Simulation summary

At the MACE-MPA-0 (machine-learned potential) level, Ni10AlGaAs2 (I4/mmm) shows a volume of 12.3 Å3/atom.
At the MS-B86bl level, a neutral Co antisite on the vanadium site in Ta2V3Co (R-3m) (vs. pure elements, 24 atoms/cell) (remark: doubtful: it includes the strain energy of another functional's geometry) shows a ΔE_f of -0.23 eV.
According to DFT-r2SCAN, Mn substituting for Rh in Rh3Bi2S2 (R-3m) (substituted fraction x = 1/12) has a density of electronic states g(E) within roughly 0.4 eV on either side of the Fermi level of 0.452 states/eV per atom, a near-E_F spin polarization of -3.45 % and a largest single-site spin moment (m_max) of 3.671 Bohr magnetons.
According to DFT-PBEsol, Ca substituting for Sr in SrMg2Pd (Cmcm) (substituted fraction x = 1/8) has a density of electronic states g(E) within roughly 0.4 eV on either side of the Fermi level of 0.544 states/eV per atom.